Formula & Symmetry & Theory & Formation energy per atom [eV per atom] \\
\hline
orthorhombic GaAlTe3 & Cmc21, no. 36 & rVV10 & -0.31 \\
hexagonal BaPd2 & P6/mmm, no. 191 & DFT (r2SCAN) & -0.51 \\